Calculated properties

When Rb2CuAuI4Br2 (space group Fmmm) is calculated with PET-OMat-S (machine-learned potential) (remark: doubtful: the cell and its end members may not have kept one structure), the mixing enthalpy with respect to I4/mmm Rb2CuAuI6 and I4/mmm Rb2CuAuBr6 is 12.63 meV per atom.